First-principles data

Within r²SCAN+U, Rb2TlMo3F12 (space group C2/m) is found to have an effective mass of electrons along the crystallographic b axis of 1.0 m_0 and an effective mass of electrons along the crystallographic a axis of 1.1 m_0. C11H15N3O5 (space group P-1) was studied in r²SCAN+rVV10, where its elastic stiffness C11 equals 33.8 GPa, its elastic stiffness C12 equals 12.4 GPa, its elastic stiffness C13 equals 9.7 GPa, its elastic stiffness C22 equals 20.5 GPa, its elastic stiffness C23 equals 10.0 GPa and its elastic stiffness C33 equals 40.6 GPa. Within r²SCAN, Y2Pd5Sn2 (space group P4/mmm) is found to have an average Y Bader charge of 1.74 e, an average Pd Bader charge of -0.64 e and an average Sn Bader charge of -0.15 e. Ca2Ni7ZnAs3 (space group I-4m2) was studied in r²SCAN, where its 4p-projected electron count per As site in the occupied bands equals 4.2 and its occupied As 4p band center relative to the Fermi level equals -4.03 eV. CrI2·2H2O (space group C2/m) was studied in r²SCAN+U+rVV10, where its effective density of states for holes at room temperature equals 2.1e+20 cm⁻³, its energy offset ΔE to the next same-spin valence band equals 1.14 eV and its energy distance to the opposite-spin VBM equals 1.62 eV. Within r²SCAN, SrLaIrO6 (space group P-31c) is found to have a μ_0M_s of 0.17 T and a spin polarization of the density of states at the Fermi level of 100 %. MgHf2In5 (space group Pbam) was studied in r²SCAN, where its bare intraband plasma frequency ħω_p equals 4.72 eV, its smallest principal value of unscreened ħω_p equals 4.32 eV, its position of the lowest plasmon resonance equals 12.73 eV, its fraction of incident sunlight absorbed by an opaque specimen equals 38 %, its visible light transmittance of a 10 nm film equals 18 % and its width of the energy range where the principal components of Re ε differ in sign equals 0.00 eV. Within r²SCAN+rVV10, C12H8Cl3NO2S (space group P-1) is found to have a volume per atom of 12.1 Å³/atom.